First-principles data

| crystal | space group | system | theory | remark | result |
|---|---|---|---|---|---|
| molybdenum | Im-3m | decohesion at a (100) layer of arsenic atoms substituting for molybdenum, 2.52 As atoms/nm² (1 per 4 primitive surface cells), charge-neutral supercell, cleaved between atomic layers 1.58 Å apart | PBEsol on rescaled r2SCAN geometries | the same calculation in r2SCAN missed its lab check; may be of another magnetic state | relaxed ΔW_sep per As atom (bulk-to-surface E_seg, negative if embrittling) -2.35 eV; relative change in relaxed W_sep vs. the pure crystal -13.6 % |
| amorphous indium gallium oxide with an atomic In:Ga ratio of 1:5 | - | O atom (bonded to 3 Ga; 2.81 Å from the defect) at an O vacancy holding one H (charge +1; as H on metal; the missing O was bonded to 3 Ga; nearest metals Ga at 1.5 Å, Ga at 1.9 Å, Ga at 3.4 Å, Ga at 3.6 Å and Ga at 3.6 Å) | r²SCAN | not checked against measurements; a learned potential made the glass; includes a lasting rearrangement of the glass; without the cell's charged background, about 0.2 eV higher per unit of positive charge; with the core hole its sign may differ | initial-state O 1s core-level shift (CLS) from the mean O binding energy in the defect-free film 0.38 eV; initial-state O 1s core-level shift (CLS) from the same atom's binding energy in the pristine structure -0.12 eV |
| decomposition of surface-bound RuOF4 to surface-bound RuOF3 and F on Ru(0001) with 5.9 coadsorbed CH3 per nm² | - | A = 1.02 nm² | optB88-vdW//rev-vdW-DF2 | the same calculation in rev-vdW-DF2 missed its lab check on clean surfaces' barriers; the saddle has no imaginary mode on a rigid slab; any barrier to entering the layer is left out | apparent activation energy relative to the gas-phase reactant -4.28 eV |
| hydroxylated rutile-phase SnO2(110) with 4.7 on-top OH and 4.7 bridging OH per square nanometre | - | surface O atom (bonded to H and Sn, and to Zn of the adsorbate; 0.1 Å above the adsorbate-free surface's top heavy atom; one of 2 alike) beside the adsorbed product of the step O-H* + O-ZnEt* → (O)2Zn* + C2H6 (earlier: ZnEt2 binds at O-H and loses Et as C2H6), surface concentration Γ = 0.78 nm⁻² | PBEsol ΔSCF on r2SCAN+rVV10 geometries | its lab check passed, but had no case like this; the product may have lower forms | O 1s core-level binding energy (CLBE, from the surface's pre-adsorption vacuum level, aligned to one measured peak) 537.18 eV; O 1s binding energy shift relative to the substrate peak 1.24 eV |
| perovskite-phase BaTiO3 with La occupying 1 of the Ba sites and Al occupying 1 of the Ti sites in 8 formula units | - | one stress-free quasi-random supercell, space group: R3m, pseudocubic axes: a ≤ b ≤ c, single domain, temperature: 0 K, strain: fixed | DFT-LDA | the same calculation in r2SCAN+rVV10 missed its lab check; seems to include a switch that may be irreversible; the cell is polar, so this may be a frozen ferroelectric's response | εr along c between E = −1 and +1 MV/cm 186; field-induced polarization at 1 MV/cm along c (stiffer field polarity) 8.86 μC/cm2; U_stored (1 MV/cm, E ∥ c, stiffer polarity) 3.67 J/cm³; ΔPc at 1 MV/cm (E ∥ c, softer sense) 23.94 μC/cm2; dielectric energy storage density at 1 MV/cm along the more polarizable of the +c and −c directions 5.45 J/cm³ |
| RuTi | Pm-3m | Mg on Ru's site, rich limits set by the pure elements or spontaneous vacancies, ignoring other compounds | optB86b-vdW on r2SCAN geometries | not checked against measurements | Mg impurity formation energy in the Ru-rich limit, referenced to bulk Mg 2.20 eV; Mg impurity formation energy in the Ti-rich limit, referenced to bulk Mg 0.67 eV |
| Cl_O in amorphous Ga-Zn oxide (Ga:Zn = 2:1) | - | O site originally coordinated by two Ga (1.82, 1.84 Å) and one Zn (1.95 Å), Fermi level at the CBM, referenced to ½Cl2 and ½O2 | r²SCAN | a learned potential made the glass; not checked against measurements; one site in one model | formation energy in charge state +1 2.33 eV |
| α-germanium | - | N–As complex (N_Ge–As_Ge), trigonal C_3v center with net charge 0, cell parameters taken from experiment | HSE | - | mean bond length d_N–Ge from the defect N to its 3 nearest Ge atoms (64-atom host supercell, 1×1×1 k-mesh) 1.937 angstrom |
| amorphous Al2O3 with an amorphous HfO2 overlayer | - | Hf atom (bonded to 1 H at 1.91 Å and 6 O at 2.04 to 2.19 Å; bonded to the added H; 3.3 Å into the amorphous HfO2 from the interface) at interstitial H (charge -1; 3.5 Å into the amorphous HfO2 from the interface) in a stack | r2SCAN ΔSCF on HSE06 geometries | atoms' shifts narrowly missed their lab check; one small model of the interface; includes a wider rearrangement of the stack; the frozen core made Hf's shifts 21% too large in test molecules | ΔEB(Hf 4f) referenced to the average line position inside the a-HfO2 layer without the defect -0.55 eV |
| the reaction CH3C(O)CC(CH3)O* → CH3CCC(CH3)O* + O* on Al/Rh-terminated RhAl(110) precovered with 5.9 O per nm² | - | 1.01 nm² cell | rev-vdW-DF2 | the surface itself rearranges | transition-state C–O bond length for the bond being broken 1.79 angstrom; ν‡ (magnitude of the imaginary frequency, fixed slab) 374 1/cm; Bader charge on the adsorbate in the transition state (net) -1.99 e; ΔZPE‡ (forward) -0.07 eV |
| β-Si3N4 | P63/m | C on N's site next to a vacancy of N, on the N site with 3 Si neighbours at a mean 1.73 Å and the N site with 3 Si neighbours at a mean 1.74 Å, net spin 1 μB at charge -1 and 0 μB at charge -2, in a metastable form at charge -2 | HISS | the pair isn't bound at some charges; such values missed their lab check | Franck–Condon shift dFC in charge state -1, from the geometry of charge state -2 1.24 eV; Huang-Rhys parameter for charge state -1, from the relaxed geometry of charge state -2 29; accepting-mode phonon energy ħΩ for charge state -1, along the -1/-2 configuration coordinate 37 meV; Franck–Condon shift dFC in charge state -2, from the geometry of charge state -1 1.20 eV; Huang-Rhys parameter for charge state -2, from the relaxed geometry of charge state -1 25; accepting-mode phonon energy ħΩ for charge state -2, along the -1/-2 configuration coordinate 42 meV |
| gaseous Nb(OEt)3 | - | name: triethoxoniobium | binary-encounter-Bethe (BEB) theory on G0W0 levels//ωB97X-D3(BJ) | not checked against measurements | total electron impact ionisation cross-section at 8 eV 1.23 Å²; total electron impact ionisation cross-section at 10 eV 2.07 Å²; total electron impact ionisation cross-section at 12 eV 3.29 Å²; total electron impact ionisation cross-section at 15 eV 6.10 Å²; total electron impact ionisation cross-section at 20 eV 12.2 Å²; total electron impact ionisation cross-section at 30 eV 21.0 Å² |
| diamond cubic silicon | - | Te–S complex (Te_Si–S_Si), charge +1, spin 1/2, about Cs symmetry, nucleus: Si with 4 Si at 2.35 to 2.36 Å, 3.85 Å from the atom with the most spin, mean of 2 alike | PBEsol on HSE06 geometries | probably depends on the cell's size; sensitive to the k-mesh; the isotropic part lacks core polarization | ²⁹Si Fermi contact term -16.0 MHz; anisotropic ²⁹Si hyperfine constant b (A∥ = a + 2b) -0.45 MHz |
| OsAl | Pm-3m | vacancy-mediated migration of Zn, on the Al sublattice, in a pair with one Al vacancy | RPBE on r2SCAN geometries | the same calculation in r2SCAN missed its lab check; an upper bound | Ea for diffusion at constant cv 3.38 eV |
| a-InGaZnO4 with 6.9 surface OH sites per nm² | - | gain peak (mostly the antisymmetric deformation of CH3 bonded to C) in the infrared difference spectrum (after less before, reacting groups only, field normal to the surface, 20 cm-1 line width) of the step O-H* + Si(OEt)4 → O-Si(OEt)3* + EtOH, simulation cell of 1.2 nm² | r2SCAN+rVV10 | not checked against measurements; one small patch, and a learned potential made the glass; the product may have lower forms | IR intensity gained per cell (single-line equivalent at equal height) 5.1 km/mol |
| decomposition of surface-bound H2O to surface-bound OH and H on Rh(111) with 3.0 coadsorbed PF3 per nm² | - | A = 1.01 nm² | harmonic transition-state theory on optB88-vdW//rev-vdW-DF2 | the same calculation in rev-vdW-DF2 missed its lab check on clean surfaces' barriers | log10(kf/s⁻¹) at 200 °C 3.2; log10(kf/s⁻¹) at 300 °C 4.8; log10(kf/s⁻¹) at 400 °C 5.9; log10 of the site-normalized backward rate constant in s⁻¹ at unit coverages, 300 °C 5.4; log₁₀ of the reaction probability per gas-surface collision at 300 °C, without blocking by the layer -5.6 |
| antipolar orthorhombic (Pbca) Hf0.25Zr0.75O2 doped with 12.5 cat.% Ga, charge-compensated by oxygen vacancies on 3.12% of the O sites | - | fully relaxed, single Zr21Hf7Ga4O62 SQS | r²SCAN | not checked against measurements | min(apc, bpc, cpc) 5.044 angstrom; bpc (apc ≤ bpc ≤ cpc) 5.076 angstrom; max(apc, bpc, cpc) 5.198 angstrom |
| 4H-silicon carbide | P63mc | P–Al complex (P_Si–Al_Si), polytype 4H, defect charge 0, Si position with 4-fold C coordination at 1.88-1.89 Å | r²SCAN | - | mean QTAIM charge q(Si) of 3 atoms 4.1 Å from the centre of the defect 2.74 e; Bader charge on a single Si atom at 4.6 Å from the defect centre 2.74 e |
| germanium interstitial (Ge_i) in the vicinity of the interface between HfO2/SiO2 and Si0.75Ge0.25(001) coherently strained to silicon | - | 2.3 Å into the amorphous SiO2 from interface 4, the lower (001) face of Si0.75Ge0.25 against SiO2, bonded to 3 O at charge +2, bonded to 1 H + 1 O + 1 Si at charge 0 | HSE | one site in one model; shallow levels aren't counted; the defect moves or rebonds away from this site | stable charge from the valence band maximum to the conduction band minimum of Si0.75Ge0.25 0.00 e |
| gaseous NbO2 | - | name: niobium dioxide | CCSD(T)//ωB97X-D3(BJ) | - | EA_adiab 1.84 eV |
| the aqueous cleavage of the Si-C bond of SiF3-C≡CH (a cluster model of a low-k film, as made or after a plasma) by acid hydrolysis with H3O⁺ | - | 3 further explicit waters, etchant at 1 mol/L, an alternative to the lowest path found, associative path | ωB97M-V/SMD//B3LYP-D4 | this method missed its lab check; probably too high, as the hydronium must stay beside the bond | Δ‡G at 25 °C (greatest increase from the reactants or any preceding local minimum) 127.0 kJ mol⁻¹ |
| amorphous In-Ga oxide (In:Ga = 2:1) | - | O atom (neighbours Ga at 1.93 Å (which has 5 O), In at 2.13 Å (5 O), In at 2.14 Å (5 O); 2.8 Å from the defect) at an O vacancy (charge 0; the missing O was bonded to 2 In and 1 Ga; nearest metals Ga at 1.7 Å, In at 1.9 Å, In at 2.4 Å, In at 3.0 Å and Ga at 3.1 Å), 1 eV broadening, energy scale calibrated to ZnO's measured peak | r2SCAN with half a core hole | such values missed their lab check; a learned potential made the glass | oxygen K-edge photoabsorption onset (defined by σ reaching 0.25 Mb) 530.82 eV; centroid energy of the O K-edge absorption spectrum between 528 and 548 eV 538.77 eV; O K-edge NEXAFS peak position (1st of 5) 532.3 eV; photon energy of O K-edge absorption peak 2 of 5 533.8 eV; O K-edge photoabsorption peak location (no. 3 of 5) 537.3 eV; photon energy of the 4th of 5 absorption maxima at the oxygen K edge 541.1 eV |
| clean Cu(111) surface | - | C atom (bonded to 3 H and O; C-O 1.42 Å; one of 2 alike) of intact adsorbed Al(OMe)3, surface concentration Γ = 1.14 nm⁻² | RPBE ΔSCF on r2SCAN+rVV10 geometries | not checked against measurements | core-level C 1s binding-energy shift (relative to C bonded to 3 H and O in gaseous Al(OMe)3, after adding the adsorbate-free surface's work function) -1.73 eV |
| reaction HCl* → Cl* + H* on Si-terminated Mo3Si(110) precovered with 11.8 O per nm² | - | A = 1.35 nm² | harmonic transition-state theory on optB88-vdW//rev-vdW-DF2 | the same calculation in rev-vdW-DF2 missed its lab check on clean surfaces' barriers; the layer has a lower arrangement that the search missed; the surface itself rearranges | log₁₀ of the reaction probability per gas-surface collision at 300 °C, without blocking by the layer -5.0 |